Computed values

- Ge1 O6 Pb2 Si1 (space group Fm$\bar{3}$m): vdW-DF bulk modulus B$_0$ 141 GPa
- Mn2Co4Ga2C (space group I4/mmm): DFT-PBEsol bulk modulus B$_0$ 212 GPa
- Al1 As2 B3 P2 (space group P3m1): DFT-PBEsol bulk modulus B$_0$ 114 GPa
- TaTi3Co12 (space group Immm): EAM (force field) bulk modulus B$_0$ 166 GPa